We ran DFT (PBEsol) on tricalcium tungstate (R-3, rhombohedral) and found that its bulk modulus B is 116 GPa.